β-Ga$_{2}$O$_{3}$/β-(Al$_{0.375}$Ga$_{0.625}$)$_{2}$O$_{3}$ grown on β-AlGaO$_{3}$(010) | a dielectric-dependent hybrid+SOC | conduction band discontinuity ΔE$_{c}$ (positive if higher in β-(Al0.375Ga0.625)2O3) 0.820 eV | calculated bandgap of β-Ga$_{2}$O$_{3}$ 5.23 eV | calculated bandgap of β-(Al0.375Ga0.625)2O3 6.04 eV
zinc telluride/indium arsenide grown on InAs(110) | HSE06+SOC (remark: this method failed a lab check: barrier for electrons) | conduction band discontinuity ΔE$_{c}$ (positive if higher in InAs) -1.57 eV
InAsP (P content 43.75%)/In$_{0.9375}$Ga$_{0.0625}$As$_{0.6875}$P$_{0.3125}$ grown on InP(001) | HSE06+SOC | conduction band discontinuity ΔE$_{c}$ (positive if higher in In$_{0.9375}$Ga$_{0.0625}$As$_{0.6875}$P$_{0.3125}$) -0.0548 eV | valence band discontinuity ΔE$_{v}$ (positive if higher in InAs$_{0.5625}$P$_{0.4375}$) -0.0589 eV | calculated bandgap of InAs$_{0.5625}$P$_{0.4375}$ 0.767 eV | calculated bandgap of In$_{0.9375}$Ga$_{0.0625}$As$_{0.6875}$P$_{0.3125}$ 0.653 eV
SrTiO3/BaTiO3 on KNbO3(001) | a dielectric-dependent hybrid+SOC (remark: this method failed a lab check: barrier for electrons) | conduction band discontinuity ΔE$_{c}$ (positive if higher in BaTiO$_{3}$) -0.149 eV
Sr$_{0.5}$Pb$_{0.5}$SnO$_{3}$/Sr$_{0.5}$Pb$_{0.5}$HfO$_{3}$ grown on KTa$_{0.75}$Nb$_{0.25}$O$_{3}$(001) | a dielectric-dependent hybrid+SOC (remark: this method failed a lab check: barrier for electrons) | conduction band discontinuity ΔE$_{c}$ (positive if higher in Sr$_{0.5}$Pb$_{0.5}$HfO$_{3}$) 0.673 eV
CdMgSe (Cd content 56.25%)/MgSeTe (Te content 50%) grown on GaSb(001) | HSE06+SOC | conduction band discontinuity ΔE$_{c}$ (positive if higher in MgSe$_{0.5}$Te$_{0.5}$) 1.01 eV | valence band discontinuity ΔE$_{v}$ (positive if higher in Cd$_{0.5625}$Mg$_{0.4375}$Se) -0.298 eV | calculated bandgap of Cd$_{0.5625}$Mg$_{0.4375}$Se 2.17 eV | calculated bandgap of MgSe$_{0.5}$Te$_{0.5}$ 2.87 eV
Al$_{0.125}$Ga$_{0.875}$As$_{0.875}$P$_{0.125}$/gallium arsenide grown on GaAs(110) | HSE06+SOC | conduction band discontinuity ΔE$_{c}$ (positive if higher in GaAs) -0.106 eV | valence band discontinuity ΔE$_{v}$ (positive if higher in Al$_{0.125}$Ga$_{0.875}$As$_{0.875}$P$_{0.125}$) -0.108 eV | calculated bandgap of Al$_{0.125}$Ga$_{0.875}$As$_{0.875}$P$_{0.125}$ 1.52 eV | calculated bandgap of GaAs 1.30 eV
InGaAs (In content 12.5%)/InGaAs (In content 25%) grown on GaAs(001) | HSE06+SOC | conduction band discontinuity ΔE$_{c}$ (positive if higher in In$_{0.25}$Ga$_{0.75}$As) -0.0918 eV | valence band discontinuity ΔE$_{v}$ (positive if higher in In$_{0.125}$Ga$_{0.875}$As) -0.0478 eV | calculated bandgap of In$_{0.125}$Ga$_{0.875}$As 1.09 eV | calculated bandgap of In$_{0.25}$Ga$_{0.75}$As 0.950 eV
GaPSb (Sb content 75%)/InAlP (In content 87.5%) grown on InP(001) | HSE06+SOC | conduction band discontinuity ΔE$_{c}$ (positive if higher in In$_{0.875}$Al$_{0.125}$P) -0.276 eV | valence band discontinuity ΔE$_{v}$ (positive if higher in GaP$_{0.25}$Sb$_{0.75}$) 0.991 eV | calculated bandgap of GaP$_{0.25}$Sb$_{0.75}$ 0.858 eV | calculated bandgap of In$_{0.875}$Al$_{0.125}$P 1.57 eV
gallium arsenide/Al$_{0.4375}$Ga$_{0.5625}$As$_{0.8125}$P$_{0.1875}$ grown on GaAs(001) | HSE06+SOC | conduction band discontinuity ΔE$_{c}$ (positive if higher in Al$_{0.4375}$Ga$_{0.5625}$As$_{0.8125}$P$_{0.1875}$) 0.289 eV | valence band discontinuity ΔE$_{v}$ (positive if higher in GaAs) 0.317 eV | calculated bandgap of GaAs 1.30 eV | calculated bandgap of Al$_{0.4375}$Ga$_{0.5625}$As$_{0.8125}$P$_{0.1875}$ 1.91 eV
In0.1875Ga0.8125As/GaAs0.125P0.875 on GaAs(001) | HSE06+SOC | conduction band discontinuity ΔE$_{c}$ (positive if higher in GaAs$_{0.125}$P$_{0.875}$) 0.271 eV | valence band discontinuity ΔE$_{v}$ (positive if higher in In$_{0.1875}$Ga$_{0.8125}$As) 0.309 eV | calculated bandgap of In$_{0.1875}$Ga$_{0.8125}$As 1.03 eV | calculated bandgap of GaAs$_{0.125}$P$_{0.875}$ 1.61 eV
InGaAs (In content 68.75%)/indium arsenide grown on In$_{0.5}$Al$_{0.5}$As(001) | HSE06+SOC | conduction band discontinuity ΔE$_{c}$ (positive if higher in InAs) -0.0707 eV | valence band discontinuity ΔE$_{v}$ (positive if higher in In$_{0.6875}$Ga$_{0.3125}$As) -0.0911 eV | calculated bandgap of In$_{0.6875}$Ga$_{0.3125}$As 0.479 eV | calculated bandgap of InAs 0.318 eV
β-Ga$_{2}$O$_{3}$/β-AlIn$_{0.5}$Ga$_{0.5}$O$_{3}$ grown on β-Ga$_{2}$O$_{3}$(010) | a dielectric-dependent hybrid+SOC | conduction band discontinuity ΔE$_{c}$ (positive if higher in β-AlIn$_{0.5}$Ga$_{0.5}$O$_{3}$) 0.0607 eV | calculated bandgap of β-Ga$_{2}$O$_{3}$ 5.04 eV | calculated bandgap of β-AlIn$_{0.5}$Ga$_{0.5}$O$_{3}$ 5.14 eV
In0.5Ga0.5P/In0.3125Al0.25Ga0.4375P on GaAs(001) | HSE06+SOC | conduction band discontinuity ΔE$_{c}$ (positive if higher in In$_{0.3125}$Al$_{0.25}$Ga$_{0.4375}$P) 0.0331 eV | valence band discontinuity ΔE$_{v}$ (positive if higher in In$_{0.5}$Ga$_{0.5}$P) 0.0708 eV | calculated bandgap of In$_{0.5}$Ga$_{0.5}$P 1.94 eV | calculated bandgap of In$_{0.3125}$Al$_{0.25}$Ga$_{0.4375}$P 2.04 eV
In0.625Al0.375As0.5625P0.4375/CdS0.875Te0.125 on InP(110) | HSE06+SOC (remark: this method failed a lab check: barrier for electrons) | conduction band discontinuity ΔE$_{c}$ (positive if higher in CdS$_{0.875}$Te$_{0.125}$) -0.478 eV
ZnCdSe (Zn content 37.5%)/Hg$_{0.5}$Zn$_{0.3125}$Cd$_{0.0625}$Mg$_{0.125}$S grown on Zn$_{0.625}$Cd$_{0.375}$Se(001) | HSE06+SOC | conduction band discontinuity ΔE$_{c}$ (positive if higher in Hg$_{0.5}$Zn$_{0.3125}$Cd$_{0.0625}$Mg$_{0.125}$S) -0.394 eV | valence band discontinuity ΔE$_{v}$ (positive if higher in Zn$_{0.375}$Cd$_{0.625}$Se) 0.306 eV | calculated bandgap of Zn$_{0.375}$Cd$_{0.625}$Se 1.60 eV | calculated bandgap of Hg$_{0.5}$Zn$_{0.3125}$Cd$_{0.0625}$Mg$_{0.125}$S 1.51 eV